DFT results

La2AuIn2 [C2/m] / r2SCAN / 450 nm reflectance 46 % / 550 nm reflectance 53 % / 633 nm reflectance 53 % / 650 nm reflectance 53 %
Ba4Zn3In [I4/mmm] / r2SCAN / 450 nm reflectance 66 % / 550 nm reflectance 61 % / 633 nm reflectance 60 % / 650 nm reflectance 59 %